Task: estimate the r2SCAN result for WLa2O6 in P212121.
Answer: ΔHf -3.27 eV/atom
Experimentally, WLa2O6 (phase not stated) has a formation enthalpy of -2807 kJ/mol, or -3.233 eV/atom.

Task: estimate the r2SCAN result for AlMg4Y5 in P4/mmm.
Answer: width of the energy range where the principal components of Re ε differ in sign 0.00 eV and avg. Im ε_inter for λ from 800 to 2500 nm 25

Q: What does r2SCAN give for Cd2AgRb3F9 in P-3m1?
A: The mean combined spin moment of each Ag atom and the polarization it induces is 1 μ_B.

Task: estimate the r2SCAN result for YNaP2S6 in P-1.
Answer: average Na Bader charge 0.89 e, average Y Bader charge 2.06 e, average P Bader charge 1.37 e and average S Bader charge -0.95 e

Q: What does r2SCAN give for AuTa2C in P63/mmc?
A: The Ta 5d electron count per atom (filled states) is 3.9, the normalized first moment of the occupied Ta 5d projected density of states about EF is -3.52 eV, the Au 5d electron count per atom (filled states) is 9.5, the normalized first moment of the occupied Au 5d projected density of states about EF is -4.98 eV, the C 2p electron count per atom (filled states) is 3.3 and the normalized first moment of the occupied C 2p projected density of states about EF is -5.19 eV.

Q: What does r2SCAN give for beta-quartz GeO2?
A: The abs(CQ) for O is 8.72 MHz and the highest ν_NQR(O) is 2.59 MHz.

Q: What does r2SCAN+U give for Ti5Sr3O12 in C2/c?
A: The mean Bader basin volume V_Bader of Sr is 16.0 Å^3, the mean Bader basin volume V_Bader of Ti is 8.3 Å^3 and the mean Bader basin volume V_Bader of O is 14.9 Å^3.

Q: What does r2SCAN+rVV10 give for HgGe2I4 in R-3m?
A: The centre of gravity of the occupied I 5p states with respect to the top of the valence band is -2.32 eV.

Q: What does r2SCAN give for InAuBaGe2 in I4mm?
A: The electronic density of states at the Fermi level N(EF) is 0.32 per eV per atom.

Q: What does r2SCAN+rVV10 give for TaCrTe4 in C2/m?
A: The second-order elastic constant C44 is 26.4 GPa, the second-order elastic constant C55 is 13.7 GPa, the second-order elastic constant C66 is 22.0 GPa, the second-order elastic constant C15 is -3.8 GPa, the second-order elastic constant C25 is -4.2 GPa and the second-order elastic constant C35 is -12.0 GPa.

Q: What does r2SCAN give for PdCo2Ti in P4/mmm?
A: The real permittivity ε′ at 633 nm is 16 and the Im(ε) at 633 nm is 41.

Q: What does r2SCAN+rVV10 give for LiTeI4 in Cccm?
A: The electronic density of states at the Fermi level N(EF) is 0.15 per eV per atom.